First-principles data

antipolar orthorhombic (Pbca) Hf0.5Zr0.5O2 with Te on 3.12% of the cation sites, stress-free, one quasi-random Zr16Hf15TeO64 cell; r²SCAN+rVV10; effective number of nearest neighbors of Te 4.7; average bond length l_av of Te 2.087 Å; effective number of nearest neighbors of Hf 6.9; average bond length l_av of Hf 2.137 Å; effective number of nearest neighbors of Zr 6.8; average bond length l_av of Zr 2.149 Å
monoclinic P21/c HfO2 doped with 3.12% Te on the cation sites, stress-free, one quasi-random Hf31TeO64 cell; r²SCAN+rVV10; effective number of nearest neighbors of Te 4.3; average bond length l_av of Te 2.044 Å; effective number of nearest neighbors of Hf 6.7; average bond length l_av of Hf 2.127 Å; effective number of nearest neighbors of O 3.4; average bond length l_av of O 2.127 Å